Crystal, Space group, Theory, Result
IrTeBr, P63mc, r2SCAN+rVV10, net moment 0.00 μB/atom
Li4MnOCl4, P-3m1, r²SCAN, density 2.59 g/cm³; energy above competing phases 89 meV/atom; cohesive energy 3.70 eV/atom